First-principles data

Compound; System; Method; Remark; Result
amorphous Si64B22Zr14 oxide; -; r2SCAN with HSE06's shift; a learned potential made the glass; "computed Tauc gap 6.018 eV; real part of the refractive index at 633 nm 1.572"
amorphous 37.9La₂O₃-23.4Ga₂O₃-22.6WO₃-16.1SiO₂ (mol%); -; r2SCAN meta-GGA; a learned potential made the glass; total dielectric constant (electronic + ionic) 17.589
amorphous InGaZnO (atomic ratio In:Ga:Zn:O = 14.3:14.3:14.3:57.1); Pt replacing In (Pt_{In}), mean over sites; HSE06 hybrid DFT; "this method missed its lab check; a learned potential made the glass; only 3 of 6 sites gave a value"; "+1 → 0 charge transition level above the valence band top, atoms fixed in the relaxed structure of charge state +1 2.51 eV; vertical defect level below Ec, charge state +1 to 0 0.18 eV"
amorphous Si72La28 oxynitride with 69% N; -; r2SCAN+rVV10; "a learned potential made the glass; this method failed its lab check; its conductivities tend to be low"; "AF thermal conductivity at 100 K 0.341 W/(m K); AF thermal conductivity at 150 K 0.509 W/(m K); AF thermal conductivity at 200 K 0.637 W/(m K); AF thermal conductivity at 250 K 0.733 W/(m K); AF thermal conductivity at 400 K 0.901 W/(m K); AF thermal conductivity at 500 K 0.959 W/(m K)"
amorphous 85.4HfO₂-10.4ZrO₂-4.2La₂O₃ (mol%); -; r2SCAN+rVV10; a learned potential made the glass; "ion-clamped dielectric constant 4.45; static dielectric constant (electronic + ionic) 22.0"
amorphous Hf62La38 oxide; -; r2SCAN+rVV10; a learned potential made the glass; "mass density (ρ) 8.075 g/cm³; elastic modulus (E) 109.067 GPa; average cation CN 6.464; mean bond distance 2.261 Å; energy of formation -3.756 eV atom⁻¹"
Fe₅₉B₃₂Cr₉ metallic glass; -; r2SCAN meta-GGA; a learned potential made the glass; "isochoric specific heat capacity from harmonic phonons at 100 K 0.221 J/g·K; isochoric specific heat capacity from harmonic phonons at 150 K 0.334 J/g·K; isochoric specific heat capacity from harmonic phonons at 200 K 0.408 J/g·K; isochoric specific heat capacity from harmonic phonons at 250 K 0.459 J/g·K; isochoric specific heat capacity from harmonic phonons at 300 K 0.493 J/g·K; isochoric specific heat capacity from harmonic phonons at 400 K 0.535 J/g·K"
amorphous Sb24As18Se58; -; r2SCAN+rVV10; a learned potential made the glass; "isochoric specific heat capacity from harmonic phonons at 100 K 0.209 J/g·K; isochoric specific heat capacity from harmonic phonons at 150 K 0.243 J/g·K; isochoric specific heat capacity from harmonic phonons at 200 K 0.258 J/g·K; isochoric specific heat capacity from harmonic phonons at 250 K 0.266 J/g·K; isochoric specific heat capacity from harmonic phonons at 300 K 0.271 J/g·K; isochoric specific heat capacity from harmonic phonons at 400 K 0.275 J/g·K"
a-Ge₄₉In₁₉Te₃₂; -; r2SCAN+rVV10; a learned potential made the glass; "isochoric specific heat capacity from harmonic phonons at 100 K 0.190 J/g·K; isochoric specific heat capacity from harmonic phonons at 150 K 0.219 J/g·K; isochoric specific heat capacity from harmonic phonons at 200 K 0.233 J/g·K; isochoric specific heat capacity from harmonic phonons at 250 K 0.240 J/g·K; isochoric specific heat capacity from harmonic phonons at 300 K 0.244 J/g·K; isochoric specific heat capacity from harmonic phonons at 400 K 0.248 J/g·K"
amorphous La59Ti28Al8Hf5 oxide; -; r2SCAN+rVV10; a learned potential made the glass; "mean Born effective charge (BEC) on aluminum atoms 2.76 e; mean Born effective charge (BEC) on hafnium atoms 4.82 e; mean Born effective charge (BEC) on lanthanum atoms 4.21 e; mean Born effective charge (BEC) on oxygen atoms -2.52 e; mean Born effective charge (BEC) on titanium atoms 4.40 e"
amorphous Hf50Si23Lu16Al11 oxide; -; r2SCAN+rVV10; "a learned potential made the glass; this method failed its lab check; its conductivities tend to be low"; AF thermal conductivity at 600 K 0.777 W/(m K)
amorphous Hf47La32Zr21 oxide; -; r2SCAN meta-GGA; a learned potential made the glass; total dielectric constant (electronic + ionic) 21.577